Calculated properties

| Crystal | Space group | Case | Functional | Computed direct gap Eg,dir [eV] |
|---|---|---|---|---|
| K2HSBr | P21/m | (010) surface, 12.0 Å film | HSE06 | 4.066 |